evGW@r²SCAN predicts that Rb3BAs2 [C2/c] (1.5 GPa) has a calculated E_gap of 3.14 eV.
r²SCAN gives Cu3Au-type TaIr3 (6 GPa) (remark: without LO-TO splitting) a highest optical phonon frequency at Γ of 186 cm⁻¹.
PET-OMAD-S (machine-learned potential) predicts that MoPt2-type VPt2 ((010) in-plane biaxial strain of -2.25%) has a lowest Γ-point phonon frequency excluding acoustic modes (imaginary reported as negative) of 110.7 cm⁻¹.
PET-OMAD-S (machine-learned potential) gives IrCuZn4Si2 [P-6m2] a lowest Γ-point phonon frequency excluding acoustic modes (imaginary reported as negative) of 64.99 cm⁻¹.
r²SCAN gives indium niobate [Cmcm] a formation energy per atom of -2.37 eV/atom.
GAM gives La4Pb3SiO4 [I4mm] a formation energy per atom of -1.72 eV/atom.
LDA predicts that AlLa3Y2 [P4/mmm] (on the lattice of MgLa3Y2) has a DOS near EF (about ±0.2 eV) of 1.309 states/eV per atom.
OFR2 gives AgCu2I4 [I-4] a cell volume per atom of 30.8 Å^3/atom.